Calculated properties

## MgZn3Se4 [P-43m], interstitial Si, an ordered alloy
r2SCAN results
remark: the guest may have taken a host atom's site
d_min(Si–Se), q = +4: 2.30 angstrom